When SrHAsO$_{4}$ (space group #13) is calculated with DFT (r2SCAN), the electrons per atom (filled shells, O 2p) is 5.0 and the band centre from the valence band top (filled shells, O 2p) is -2.30 eV.
We ran DFT (r2SCAN) on RbScHBP$_{2}$O$_{9}$ (space group #2) and found that its electrons per atom (filled shells, B 2p) is 1.1, its band centre from the valence band top (filled shells, B 2p) is -6.49 eV, its electrons per atom (filled shells, P 3p) is 1.1, its band centre from the valence band top (filled shells, P 3p) is -5.07 eV, its electrons per atom (filled shells, O 2p) is 5.0 and its band centre from the valence band top (filled shells, O 2p) is -2.79 eV.
When Na$_{2}$Sc$_{2}$Sb$_{2}$O (space group #139) is calculated with DFT (r2SCAN), the electrons per atom (filled shells, Sc 3d) is 1.6, the band centre from the Fermi level (filled shells, Sc 3d) is -2.71 eV, the electrons per atom (filled shells, Sb 5s) is 1.7, the band centre from the Fermi level (filled shells, Sb 5s) is -8.80 eV, the electrons per atom (filled shells, Sb 5p) is 4.3 and the band centre from the Fermi level (filled shells, Sb 5p) is -1.78 eV.
We ran DFT (r2SCAN) on Zr6CoGa2 (space group P-62m) and found that its electrons per atom (filled shells, Zr 4d) is 3.0, its band centre from the Fermi level (filled shells, Zr 4d) is -1.53 eV, its electrons per atom (filled shells, Co 3d) is 7.9, its band centre from the Fermi level (filled shells, Co 3d) is -2.08 eV, its electrons per atom (filled shells, Ga 4s) is 1.2 and its band centre from the Fermi level (filled shells, Ga 4s) is -6.37 eV.
When CoPd$_{2}$Te$_{2}$ (space group #72) is calculated with DFT (r2SCAN), the electrons per atom (filled shells, Te 5p) is 4.1 and the band centre from the Fermi level (filled shells, Te 5p) is -4.66 eV.
We ran DFT (r2SCAN) on NpAs$_{2}$ (space group #129) and found that its electrons per atom (filled shells, Np 6d) is 2.6, its electrons per atom (filled shells, Np 5f) is 4.0, its band centre from the Fermi level (filled shells, Np 5f) is -1.02 eV, its electrons per atom (filled shells, As 4s) is 1.5, its band centre from the Fermi level (filled shells, As 4s) is -10.25 eV and its electrons per atom (filled shells, As 4p) is 3.3.
When YAuSb (space group #194) is calculated with DFT (r2SCAN), the electrons per atom (filled shells, Y 4d) is 2.1, the band centre from the Fermi level (filled shells, Y 4d) is -3.41 eV, the electrons per atom (filled shells, Au 5d) is 9.6, the band centre from the Fermi level (filled shells, Au 5d) is -5.79 eV, the electrons per atom (filled shells, Sb 5s) is 1.6 and the band centre from the Fermi level (filled shells, Sb 5s) is -10.57 eV.
When A7 P (space group R-3m) is calculated with r2SCAN+rVV10, the electrons per atom (filled shells, P 3p) is 3.3 and the band centre from the Fermi level (filled shells, P 3p) is -5.78 eV.